{"compound": "monoclinic Li2FeSnO4", "space_group": "C2/c, no. 15", "method": "r2SCAN+U shifted to the HSE06 gap", "principal refractive index at 589 nm (axis inclined 21° to c)": 1.95, "refractive index n at 64° from [100] (λ = 589 nm)": 1.98, "refractive index at 589 nm for light polarized along b": 1.99}
{"compound": "K2SrNpSe4", "space_group": "P2/m", "method": "r2SCAN+rVV10 shifted to the HSE06 gap", "principal refractive index at 589 nm (axis inclined 38° to c)": 2.28, "refractive index at 589 nm for light polarized along b": 2.49, "refractive index n at 20° from [100] (λ = 589 nm)": 2.58}
{"compound": "monoclinic RuOF2", "space_group": "P2_1, no. 4", "method": "r2SCAN shifted to the HSE06 gap", "principal refractive index at 589 nm (axis inclined 22° to c)": 3.04, "refractive index n at 11° from [100] (λ = 589 nm)": 4.11, "refractive index at 589 nm for light polarized along b": 4.22}
{"compound": "trigonal CsTlSiF6", "space_group": "P312, no. 149", "method": "r2SCAN shifted to the HSE06 gap", "ordinary-ray index of refraction at a wavelength of 589 nm": 1.50, "refractive index along the c axis at 589 nm": 1.49}
{"compound": "Dy2S3", "space_group": "Pnma", "method": "r2SCAN shifted to the HSE06 gap", "na(589 nm)": 2.87, "refractive index at 589 nm for light polarized along b": 2.85, "refractive index along the c axis at 589 nm": 2.90}
{"compound": "formic acid (CH2O2)", "method": "r2SCAN+rVV10 shifted to the HSE06 gap", "na(589 nm)": 1.66, "refractive index at 589 nm for light polarized along b": 1.44, "refractive index along the c axis at 589 nm": 1.51}
{"compound": "C8H10N6O5", "space_group": "P21", "method": "r2SCAN+rVV10 shifted to the HSE06 gap", "refractive index at 589 nm for light polarized along b": 1.76, "refractive index n at 13° from [100] (λ = 589 nm)": 1.90, "principal refractive index at 589 nm (axis inclined 37° to c)": 1.93}
{"compound": "monoclinic CaGa2VO6", "space_group": "C2/c, no. 15", "method": "r2SCAN+U shifted to the HSE06 gap", "refractive index n at 8° from [100] (λ = 589 nm)": 1.82, "refractive index at 589 nm for light polarized along b": 1.86, "RI at 589 nm (close to the ab-plane normal)": 1.92}
{"compound": "monoclinic HoErO2Se", "space_group": "P2_1/m, no. 11", "method": "r2SCAN shifted to the HSE06 gap", "refractive index at 589 nm normal to the bc plane": 2.22, "refractive index at 589 nm for light polarized along b": 2.29, "refractive index along the c axis at 589 nm": 2.38}
{"compound": "KCaSbCl6", "space_group": "P312", "method": "r2SCAN+rVV10 shifted to the HSE06 gap", "ordinary-ray index of refraction at a wavelength of 589 nm": 1.91, "refractive index along the c axis at 589 nm": 1.87}
{"compound": "orthorhombic RbBi(SCN)4", "space_group": "P2_12_12, no. 18", "method": "r2SCAN shifted to the HSE06 gap", "na(589 nm)": 1.97, "refractive index at 589 nm for light polarized along b": 2.37, "refractive index along the c axis at 589 nm": 2.23}
{"compound": "Tl3In3CrBr8", "space_group": "C2/m", "method": "r2SCAN+U+rVV10 shifted to the HSE06 gap", "refractive index n for 589 nm light polarised nearly normal to the b–c plane": 2.21, "principal refractive index at 589 nm (axis inclined 21° to c)": 2.26, "refractive index at 589 nm in a direction 20° from the b axis": 2.26}
{"compound": "YScNi2Sb2", "space_group": "Pm", "method": "r2SCAN shifted to the HSE06 gap", "RI at 589 nm (close to the ab-plane normal)": 4.35, "refractive index at 589 nm for light polarized along b": 4.33, "refractive index n at 4° from [100] (λ = 589 nm)": 4.37}
{"compound": "monoclinic Ba3AsN", "space_group": "C2/m, no. 12", "method": "r2SCAN+rVV10 shifted to the HSE06 gap", "principal refractive index at 589 nm (axis inclined 39° to c)": 3.36, "refractive index at 589 nm for light polarized along b": 3.69, "refractive index n at 34° from [100] (λ = 589 nm)": 3.97}
{"compound": "rhombohedral RaSrBiI", "space_group": "R3m, no. 160", "method": "r2SCAN shifted to the HSE06 gap + spin-orbit coupling", "ordinary-ray index of refraction at a wavelength of 589 nm": 2.68, "refractive index along the c axis at 589 nm": 3.04}
{"compound": "monoclinic K4OSe", "space_group": "P2_1/c, no. 14", "method": "r2SCAN+rVV10 shifted to the HSE06 gap", "refractive index at 589 nm for light polarized along b": 1.85, "principal refractive index at 589 nm (axis inclined 38° to c)": 1.88, "refractive index n at 37° from [100] (λ = 589 nm)": 1.89}
{"compound": "monoclinic FePdBr5", "space_group": "C2/c, no. 15", "method": "r2SCAN+U+rVV10 shifted to the HSE06 gap", "refractive index at 589 nm for light polarized along b": 2.48, "refractive index n at 13° from [100] (λ = 589 nm)": 2.95, "principal refractive index at 589 nm (axis inclined 13° to c)": 3.47}
{"compound": "orthorhombic K3HoSi3O9", "space_group": "Pmn2_1, no. 31", "method": "r2SCAN shifted to the HSE06 gap", "na(589 nm)": 1.57, "refractive index at 589 nm for light polarized along b": 1.58, "refractive index along the c axis at 589 nm": 1.57}
{"compound": "orthorhombic YVCo2Sb2", "space_group": "Pmn2_1, no. 31", "method": "r2SCAN shifted to the HSE06 gap", "na(589 nm)": 5.62, "refractive index at 589 nm for light polarized along b": 6.30, "refractive index along the c axis at 589 nm": 5.80}
{"compound": "tetragonal NaCuO", "space_group": "I4/mmm, no. 139", "method": "r2SCAN shifted to the HSE06 gap", "ordinary-ray index of refraction at a wavelength of 589 nm": 2.19, "refractive index along the c axis at 589 nm": 2.02}
{"compound": "monoclinic Cu2Mn3O8", "space_group": "C2/m, no. 12", "method": "r2SCAN+U shifted to the HSE06 gap", "principal refractive index at 589 nm (axis inclined 21° to c)": 2.49, "refractive index n at 31° from [100] (λ = 589 nm)": 2.55, "refractive index at 589 nm for light polarized along b": 2.71}
{"compound": "monoclinic Sr5Ti2N6", "space_group": "C2/c, no. 15", "method": "r2SCAN shifted to the HSE06 gap", "principal refractive index at 589 nm (axis inclined 13° to c)": 2.41, "refractive index at 589 nm for light polarized along b": 2.44, "refractive index n at 25° from [100] (λ = 589 nm)": 2.45}
{"compound": "Y2CuFeO6", "space_group": "P21/c", "method": "r2SCAN+U shifted to the HSE06 gap", "refractive index at 589 nm for light polarized along b": 3.41, "refractive index n at 6° from [100] (λ = 589 nm)": 3.76, "RI at 589 nm (close to the ab-plane normal)": 4.54}
{"compound": "monoclinic C8H8Cd2N16", "space_group": "P2_1/c, no. 14", "method": "r2SCAN+rVV10 shifted to the HSE06 gap", "principal refractive index at 589 nm (axis inclined 3° to c)": 1.73, "refractive index at 589 nm for light polarized along b": 1.88, "refractive index n for 589 nm light polarised nearly normal to the b–c plane": 2.32}
{"compound": "monoclinic Rb3Ca2PaO6", "space_group": "C2/m, no. 12", "method": "r2SCAN shifted to the HSE06 gap", "n(589 nm, E ⊥ ab)": 1.78, "refractive index at 589 nm for light polarized along b": 1.82, "na(589 nm)": 1.82}
{"compound": "FrLiTe", "space_group": "P4/nmm", "method": "r2SCAN shifted to the HSE06 gap + spin-orbit coupling", "ordinary-ray index of refraction at a wavelength of 589 nm": 2.40, "refractive index along the c axis at 589 nm": 2.36}
{"compound": "triclinic NpCl2F2", "space_group": "P-1, no. 2", "method": "r2SCAN+rVV10 shifted to the HSE06 gap", "refractive index at 589 nm in a direction 52° from the b axis": 1.70, "principal refractive index at 589 nm (axis inclined 46° to c)": 1.71, "principal refractive index at 589 nm (axis inclined 47° to c)": 2.01}
{"compound": "monoclinic C18H22N2O6", "space_group": "C2, no. 5", "method": "r2SCAN+rVV10 shifted to the HSE06 gap", "refractive index at 589 nm for light polarized along b": 1.57, "refractive index n at 31° from [100] (λ = 589 nm)": 1.67, "principal refractive index at 589 nm (axis inclined 52° to c)": 2.29}
{"compound": "monoclinic BaTcO4Cl", "space_group": "C2/m, no. 12", "method": "r2SCAN shifted to the HSE06 gap", "refractive index at 589 nm for light polarized along b": 1.85, "n(589 nm, E ⊥ ab)": 1.90, "na(589 nm)": 1.93}
{"compound": "triclinic C20H24BrNO3", "space_group": "P1, no. 1", "method": "r2SCAN+rVV10 shifted to the HSE06 gap", "refractive index at 589 nm in a direction 49° from the b axis": 1.59, "principal refractive index at 589 nm (axis inclined 46° to c)": 1.73, "principal refractive index at 589 nm (axis inclined 47° to c)": 1.97}
{"compound": "LiErF4", "space_group": "I41/a", "method": "r2SCAN shifted to the HSE06 gap", "ordinary-ray index of refraction at a wavelength of 589 nm": 1.48, "refractive index along the c axis at 589 nm": 1.49, "measured": "refractive index = 1.464 (scheelite, in the basal plane), refractive index = 1.497 (single crystal, at 589 nm, along c)"}
{"compound": "trigonal Bi2Ge2Se5", "space_group": "P-3m1, no. 164", "method": "r2SCAN+rVV10 shifted to the HSE06 gap", "ordinary-ray index of refraction at a wavelength of 589 nm": 6.72, "refractive index along the c axis at 589 nm": 6.59}